formula & symmetry & functional & result \\
\hline
Y4PdAg & F-43m, no. 216 & r2SCAN meta-GGA & 4d-projected electron count per Y site in the occupied bands 2.1; Y 4d-band center vs. E_F (occupied states) -1.39 eV; 4d-projected electron count per Pd site in the occupied bands 9.2; Pd 4d-band center vs. E_F (occupied states) -3.76 eV; 4d-projected electron count per Ag site in the occupied bands 9.7; Ag 4d-band center vs. E_F (occupied states) -4.92 eV \\
CaAgScTe3 & C2/m, no. 12 & r2SCAN+rVV10 & ΔE_hull 63 meV atom⁻¹; atomization energy per atom 4.05 eV atom⁻¹; mass per unit volume 5.65 g cm⁻³; formation energy per atom including spin-orbit coupling -1.192 eV atom⁻¹ \\
La3Fe2Si4 & C2/m, no. 12 & r2SCAN meta-GGA & elastic constant C46 -5.9 GPa \\
PtAu2In4 & P-1, no. 2 & r2SCAN meta-GGA & ω_p 6.25 eV; rms Fermi velocity ⟨v_F²⟩^(1/2) 9.68 ×10⁵ m/s; λ × ρ_0 12.8 ×10⁻¹⁶ Ω m²; lowest plasma frequency ω_p 5.23 eV; largest principal plasma frequency 7.12 eV; ρ × λ (best axis) 10.4 ×10⁻¹⁶ Ω m² \\
Tl3Ho2ScSe6 & C2/m, no. 12 & r2SCAN+rVV10 shifted to the HSE06 gap & long-wavelength index of refraction 2.79; electronic dielectric constant 7.81; real refractive index (589 nm) 3.09; long-wavelength refractive-index anisotropy 0.122; Δn(589 nm) 0.179; energy at which direct absorption first reaches 1 per micrometre 2.57 eV \\
Ca2Pd3Au3 & Pmmm, no. 47 & r2SCAN meta-GGA & N(E_F) with SOC 0.17 per eV per atom \\
Nb4GeC2As & P-6m2, no. 187 & r2SCAN meta-GGA & modulus of rigidity 116 GPa; Young's modulus (Y) 294 GPa; Poisson's ratio (μ) 0.27; mass per unit volume 7.85 g cm⁻³; bulk modulus 210 GPa; elastic anisotropy index Aᵁ 0.67 \\
LiPbBiCl6 & P-31c & r2SCAN shifted to the HSE06 gap with spin–orbit coupling & theoretical absorption onset relative to the band gap 0.09 eV; energy at which direct absorption first reaches 10 per micrometre 3.49 eV; direct contribution to the absorption coefficient at 589 nm 0.00 per μm; ideal solar cell efficiency for a 0.5 μm thick absorber with direct absorption only 6.8 % \\
C20H16Cl6N4O4 & P-1 & r2SCAN+rVV10 shifted to the HSE06 gap & n(589 nm) at 27° from the a axis 1.38; n (λ = 589 nm, E at 25° to c) 1.97; refractive index at 589 nm in a direction 21° from the b axis 2.54 \\
La4NS3 & I4/mmm & r2SCAN meta-GGA & V_zz(N) -3.48 ×10²¹ V/m²; asymmetry parameter of the electric field gradient at N 0.00; N quadrupolar coupling constant C_Q (absolute value) 1.72 MHz; highest N NQR frequency 1.29 MHz \\
SrScBi2 & R-3m, no. 166 & r2SCAN+rVV10 & L* value 66; CIE 1976 a* coordinate 2; CIELAB b* 3; C* 4 \\
Ca2MgZn & P4/mmm, no. 123 & r2SCAN meta-GGA & L* value 80; CIE 1976 a* coordinate -5; CIELAB b* -5; C* 7 \\
Hf2FeIr & P4/mmm, no. 123 & r2SCAN meta-GGA & theoretical band gap with SOC 0.00 eV \\
Pd3Ag2Al & Cmmm, no. 65 & r2SCAN meta-GGA & 4d-projected electron count per Pd site in the occupied bands 9.4; Pd 4d-band center vs. E_F (occupied states) -2.89 eV; 4d-projected electron count per Ag site in the occupied bands 9.8; Ag 4d-band center vs. E_F (occupied states) -4.49 eV; 3p-projected electron count per Al site in the occupied bands 2.1; Al 3p-band center vs. E_F (occupied states) -4.10 eV \\
Ba6NiCu & P-31c & r2SCAN meta-GGA & distance between the nearest barium and nickel atoms 3.12 Å; distance between the nearest barium and copper atoms 3.27 Å \\
Ca5Mn8O13 & R3m, no. 160 & r2SCAN+U & B/G ratio 2.09; longitudinal wave velocity 7.17 km/s; shear sound velocity 3.87 km/s; Debye-averaged speed of sound 4.32 km/s; Debye temperature (Θ_D) 563 K; minimum phonon thermal conductivity 1.6 W m⁻¹ K⁻¹ \\